Computed values

We ran ωB97M-V//r2SCAN+rVV10 on the reaction Ni(NH2)* + Cl* → Ni vacancy + NiCl(NH2)(g) at a top Ni atom (originally bonded to 5 Cl) on (101̄4) NiCl₂ (1.44 nm² cell) (remark: not checked against measurements) and found that its desorption energy of the etch product is 3.77 eV.